Computed values

- Ga3Mn4Ti2 (C2/m, monoclinic): DFT (r2SCAN) elastic tensor component C46 19.6 GPa
- dinickel nitride (P4/mmm, tetragonal): DFT (r2SCAN) λ_dip (reflectance) 440 nm, reflectivity at the dip 41 %
- Bi6Fe4O24Zn3 (P-1, triclinic): hybrid DFT (HSE06) calculated lowest direct bandgap 1.07 eV, calculated SOC-corrected band gap 1.03 eV
- Pt2Si3 (Pnma): DFT (r2SCAN) C_abs/V of a small sphere in water (400–700 nm) 13 μm²/μm³, C_abs/V of a small sphere in water (700–1350 nm) 5.1 μm²/μm³